DFT results

| Formula | Space group | Case | Method | Remark | Result |
|---|---|---|---|---|---|
| 3C-carborundum | - | In dopant on a C site, charge +2, 3 unpaired electrons, no free-carrier scattering, 1e20 defects/cm³ | PBEsol (partly with r2SCAN force constants) + T-matrix and Boltzmann transport | the same calculation in r2SCAN missed its lab check on dopants that give free carriers; the defect's scattering is probably a little low; leaves out scattering by the defect's spin or reorientation; may not be converged in the phonon mesh; from a small supercell, whose images affect the defect strongly | lattice thermal conductivity at 300 K (with only the defect's force-constant change) 224 W/(m K) |
| IGZO | R3m | La dopant on a Zn site, ordered model, charge +1, no free-carrier scattering, averaged over directions | HSE06 (partly with r2SCAN force constants) + T-matrix and Boltzmann transport | the same calculation in r2SCAN missed its lab check on dopants that give free carriers; the defect's scattering is probably a little low; the real, disordered material conducts heat much less well | lattice thermal conductivity at 300 K (1e17 defects/cm³) 25.3 W/(m K); lattice thermal conductivity at 300 K (1e18 defects/cm³) 24.9 W/(m K); lattice thermal conductivity at 300 K (1e19 defects/cm³) 22.2 W/(m K); lattice thermal conductivity at 300 K (1e20 defects/cm³) 15.2 W/(m K); lattice thermal conductivity at 300 K (1e21 defects/cm³) 7.26 W/(m K) |
| alpha-aluminium oxide | R-3c | N dopant on an O site, charge -1, no free-carrier scattering, averaged over directions | HSE06 (partly with r2SCAN force constants) + T-matrix and Boltzmann transport | the same calculation in r2SCAN missed its lab check on dopants that give free carriers; the defect's scattering is probably a little low | lattice thermal conductivity at 300 K (1e17 defects/cm³) 37.3 W/(m K); lattice thermal conductivity at 300 K (1e18 defects/cm³) 37.3 W/(m K); lattice thermal conductivity at 300 K (1e19 defects/cm³) 37.2 W/(m K); lattice thermal conductivity at 300 K (1e20 defects/cm³) 36.0 W/(m K); lattice thermal conductivity at 300 K (1e21 defects/cm³) 30.3 W/(m K) |
| carbon | Fd-3m | substitutional vanadium impurity, charge -1, 2 unpaired electrons, no free-carrier scattering | r2SCAN + T-matrix and Boltzmann transport | this method missed its lab check on dopants that give free carriers; leaves out scattering by the defect's spin or reorientation; rough, as it's largely extrapolated to long waves | lattice thermal conductivity at 300 K (1e21 defects/cm³) 167 W/(m K) |